At the r2SCAN with spin-orbit coupling level, LiFeSe$_{2}$ (I$\bar{4}$2d, No. 122) (spins: c) shows an E$_{inv}$ (r2SCAN, negative for inverted bands) of 1.31 eV.

According to r2SCAN with spin-orbit coupling, K2HgSnTe4 (I-42m) has an E$_{inv}$ (r2SCAN, negative for inverted bands) of 0.95 eV.